Simulation summary

Task: estimate the DFT (r2SCAN) result for W2CrMn3 in R-3m.
Answer: Curie–Weiss θ -1430 K

Q: What does DFT (r2SCAN) give for Fe2Sc3Si3 in Cmcm, orthorhombic?
A: The Curie–Weiss θ is -332 K.

Task: estimate the r2SCAN+U result for Rb2EuCl4 in I4/mmm.
Answer: Curie–Weiss θ -2.0 K

Q: What does r2SCAN+U give for EuCsAsS3 in P2_1/c, monoclinic?
A: The Curie–Weiss θ is 1.4 K.

Q: What does r2SCAN+U give for Bi2Eu4O in I4/mmm, tetragonal?
A: The Curie–Weiss θ is 38 K.

Q: What does DFT (r2SCAN) give for YFePdSi2 in I-4m2?
A: The Curie–Weiss θ is -87 K.

Task: estimate the DFT (r2SCAN) result for Cu2V3 in I4/mmm, tetragonal (remark: The state that began with all its spins parallel has lost its moments, and lies 36 meV per spin above this order in r2SCAN, which is far less than parallel spins do in the model. So its spins don't follow the model, and none of these values can be relied on).
Answer: Curie–Weiss θ -327 K

Q: What does DFT (r2SCAN) give for BiSc2Y2P in I4mm, tetragonal?
A: The Curie–Weiss θ is 277 K and the maximum magnon velocity is 44 km s⁻¹.

Q: What does DFT (r2SCAN) give for La2Fe2Si2N in C2/m?
A: The Curie–Weiss θ is -1110 K.

Q: What does DFT (r2SCAN) give for BiTi2Sc2Sb in I4mm, tetragonal?
A: The Curie–Weiss θ is -163 K.

Q: What does DFT (r2SCAN) give for V4Zn5 in I4/mmm (remark: The state that began with all its spins parallel has moments of quite other sizes, and lies 4.6 meV per spin above this order in r2SCAN, which is far less than in the model. So its spins don't follow the model, and none of these values can be relied on)?
A: The Curie–Weiss θ is -9.7 K.

Task: estimate the DFT (r2SCAN) result for Ag2NaTeCl8 in P2/m, monoclinic.
Answer: Curie–Weiss θ 183 K, spin stiffness D 108 meV Å² and exchange stiffness A 0.14 pJ/m

Task: estimate the DFT (r2SCAN) result for Cr3NaS5 in C2/m, monoclinic.
Answer: Curie–Weiss θ -13 K

Task: estimate the r2SCAN+U result for Eu2BrClF2 in P4mm, tetragonal.
Answer: Curie–Weiss θ 1.1 K

Q: What does r2SCAN+U give for Bi2Eu in Cmcm, orthorhombic?
A: The Curie–Weiss θ is -46 K.

Q: What does DFT (r2SCAN) give for NiLiBr4 in P2_1/c, monoclinic?
A: The Curie–Weiss θ is 4.1 K.